one-shot HSE06 on r2SCAN+rVV10 orbitals and geometries gives a free-standing (101) slab of polar orthorhombic (Pca21) ZrO2 with 8 cation layers (polar c axis, coverage of 1 H2O per 37 Å² on each face) (remark: not checked against measurements; it may have no barrier to the lower form; sensitive to the arrangement of H; only metastable; the k-mesh can miss a band edge) an ionisation energy (polarization's positive face) of 5.82 eV, an ionisation energy (polarization's negative face) of 7.83 eV, an electron affinity (polarization's positive face) of 1.88 eV, an electron affinity (polarization's negative face) of 3.90 eV and a calculated band gap (counting any surface states) of 3.94 eV.